Computed values

1. Al3Ni (space group C2/m, no. 12): EAM (force field) volume 15 Å³/atom
2. Ge2BiSbTe5 (space group Cm), -2.25% biaxial strain in the (001) plane: PBEsol volume 29 Å³/atom
3. Al2S2Se2Zn (space group Cmm2, no. 35): PBE volume 23 Å³/atom
4. CdPbTe2 (space group P-4m2, no. 115): PBE volume 42 Å³/atom